Simulation summary

Crystal	Space group	Case	Theory	Remark	Result
HfZrO<sub>4</sub> (HZO)	Pc, No. 7	carbon dopant on an oxygen site paired with a nitrogen dopant on an oxygen site, polar orthorhombic phase, Hf and Zr in alternating (001) planes, charge state 0, S = 1/2, at the O site with 2 Hf and 2 Zr neighbours (mean 2.19 Å) and the O site with 2 Hf and 2 Zr neighbours (mean 2.19 Å), approximate C1 symmetry	r2SCAN on HSE06 geometries	-	N↑ − N↓ summed over all C atoms 0.54 electrons; N↑ − N↓ summed over all Hf atoms 0.16 electrons; N↑ − N↓ summed over all N atoms 0.15 electrons; N↑ − N↓ summed over all O atoms 0.14 electrons; N↑ − N↓ summed over all Zr atoms 0.01 electrons
monoclinic HfO2	P21/c	Sc on Hf's site next to interstitial H, charge -1, spin 1/2, about C1 symmetry	DD-PBE0 on HSE06 geometries	this charge is never the stable one	N↑ − N↓ summed over all H atoms 0.17 electrons; N↑ − N↓ summed over all Hf atoms 0.50 electrons; N↑ − N↓ summed over all O atoms 0.32 electrons; N↑ − N↓ summed over all Sc atoms 0.01 electrons
gas-phase abstraction Ru(cod)(CO)3 + CH3 → Ru(cyclo[CH2CH2CHCHCH2CHCHCH])(CO)3 + CH4	-	cod: 1,5-cyclooctadiene	r2SCAN-D4//ωB97X-D3(BJ)	the same calculation in ωB97M-V missed its lab check on transition metals' reaction enthalpies	molar reaction enthalpy Δ<sub>r</sub>H at T = 298 K -83.3 kJ mol⁻¹
OCH<sub>3</sub>-terminated α-cristobalite SiO<sub>2</sub>(101) at 4.9 OCH<sub>3</sub> nm⁻²	-	etch step (*O)3Si(OCH3) + HF(g) + HF(g) → (*O)3SiF + CH3OH(g) + HF(g) (HF replacing OCH3, with a second HF as the proton's relay), simulation cell of 1.63 nm²	transition-state theory on r2SCAN+rVV10	this method missed its lab check on barriers	common logarithm of the rate coefficient in s⁻¹ for crossing the barrier from the adsorbed state at 25 °C -3.8; common logarithm of the rate coefficient in s⁻¹ for crossing the barrier from the adsorbed state at 250 °C 2.3; common logarithm of the rate coefficient in s⁻¹ for crossing the barrier from the adsorbed state at 600 °C 5.5